Calculated properties

Task: estimate the DFT (r2SCAN) result for Ba3As2O2Se6 (P-3m1, No. 164) (remark: doubtful).
Answer: hole effective mass m_h* harmonically averaged over directions 0.690 mₑ